Formula, Space group, Case, Method, Remark, Result
molybdenum phosphide (MoP), P-6m2, "freestanding (10-10) thin film (t = 0.84 nm), 6-atomic-layer slab, asymmetrically terminated, topmost layer P", PBEsol + non-self-consistent spin-orbit coupling on rescaled r²SCAN geometries, -, density of states at the Fermi level 0.822 states/(eV atom)
molybdenum disilicide (MoSi2), I4/mmm, "freestanding (110) thin film (t = 0.68 nm), thickness: 3 atomic layers, adsorbate: F (ordered, top side only), coverage: 5.6 atoms/nm²", r2SCAN meta-GGA, -, density of states at the Fermi energy per conductor atom 0.473 states/(eV atom)
titanium disilicide (TiSi2), Cmcm, "unsupported Ø 0.55 nm nanowire with [100] axial orientation, made, modeled as a periodic Ti2Si4 cell of 6 atoms", RPBE on rescaled r²SCAN geometries, -, density of states at the Fermi level 0.498 states/(eV atom)
palladium silicide (Pd2Si), P-62m, "random substitution of silicon by palladium, 17% of Si sites, equivalent to 5.8 per 100 total lattice sites", r²SCAN on PBEsol geometries, many defects may have changed form on relaxing, density of states at the Fermi level 0.36 states/(eV atom)
nickel disilicide (NiSi2), Fm-3m, "randomly located oxygen interstitial defects (O_i), N_defects/N_sites = 2.9/100", DFT (PBEsol), -, density of states at the Fermi level 0.29 states/(eV atom)
Ta2N, P-3m1, "randomly placed Si atoms on Ta sites, 12.1 per 100 lattice sites, or 18% of the Ta sites", LDA on PBEsol geometries, "the lattice partly rebuilt itself on relaxing; a cell changed shape, which a film might not allow", density of states at the Fermi level 0.40 states/(eV atom)
iridium (Ir), Fm-3m, "unsupported Ø 1.68 nm nanowire with [100] axial orientation, made, 60 atoms/cell", PBEsol on rescaled r²SCAN geometries, -, density of states at the Fermi level 0.830 states/(eV atom)
platinum silicide (PtSi), Pnma, "anti-site disordering, degree of long-range order η = 0.90, 1 for perfect order, 0 for a random alloy", DFT (PBEsol), the perfect host distorts too, density of states at the Fermi level 0.26 states/(eV atom); total energy per atom referenced to the perfect lattice 0.083 eV per atom
tantalum nitride (TaN), P-6m2, "randomly distributed Ta vacancies, 24% of Ta sites, equivalent to 11.8 per 100 total lattice sites", LDA on PBEsol geometries, "a cell changed shape, which a film might not allow", density of states at the Fermi level 0.27 states/(eV atom)
a-IrAl, -, from a melt-quench simulation, LDA on PBEsol geometries, a learned potential made the glass, N(E_F) 0.45 states/(eV atom); energy above the Pm-3m crystal 0.397 eV/atom
titanium aluminide (TiAl), P4/mmm, "freestanding (110) thin film (t = 0.42 nm), slab of 3 atomic layers with two Al-terminated surfaces, Miller indices based on the 4-atom cell", PBEsol on rescaled r²SCAN geometries, -, density of states at the Fermi level 0.616 states/(eV atom)
RuAl, Pm-3m, "randomly placed interstitial N atoms, 11.8 per 100 lattice sites", LDA on PBEsol geometries, -, density of states at the Fermi level 0.41 states/(eV atom)
scandium trialuminide (Al3Sc), Pm-3m, "randomly distributed Sc vacancies, 48% of Sc sites, equivalent to 12.0 per 100 total lattice sites", r²SCAN on PBEsol geometries, -, density of states at the Fermi level 0.36 states/(eV atom)
Co, P63/mmc, "free-standing 1.05 nm diameter [0001] nanowire, 33 atoms per repeat", RPBE on rescaled PBEsol geometries, a lower magnetic state may have been missed, density of states at the Fermi level 0.787 states/(eV atom)
cobalt monosilicide (CoSi), P213, "unsupported Ø 1.21 nm nanowire with [100] axial orientation, made, modeled as a periodic Co24Si24 cell of 48 atoms", PBEsol on rescaled r²SCAN geometries, functionals differ widely on its moments, density of states at the Fermi level 0.731 states/(eV atom)
CoAl, Pm-3m, "free-standing 0.8 nm thick (110) film, 4 atomic layers, with 8.9 N atoms/nm² adsorbed in an ordered layer on the top face", RPBE on rescaled PBEsol geometries, -, density of states at the Fermi energy per conductor atom 0.797 states/(eV atom)